Calculated properties

Compound  System  Functional  Remark  Stable charge with the Fermi level at the VBM of Al0.25Ga0.75N [e]  Stable charge with the Fermi level at the CBM of Al0.25Ga0.75N [e]
interstitial H near the interface of SiO2 on the polar faces of Al0.25Ga0.75N  1.0 Å into a-SiO2 from interface 1, where SiO2 meets the metal-polar (0001) face of Al0.25Ga0.75N, +1 charge: 1 O neighbour(s), -1 charge: 1 Ga neighbour(s)  r²SCAN  one site in one model; shallow levels aren't counted  1  -1
N vacancy in the near-interface region of Si3N4 on polar-face Al0.25Ga0.75N  depth 3.9 Å in Al0.25Ga0.75N from interface 1 between metal-polar (0001) Al0.25Ga0.75N and Si3N4  HISS  one site in one model; shallow levels aren't counted  3  -1